Crystal; Symmetry; Theory; Shear modulus [GPa]; Young's modulus [GPa]
Mg22SnTe24; Pmm2; r2SCAN meta-GGA; 13; 35
CsHf6Zr3N12; No. 157; DFT (PBEsol); 33; 87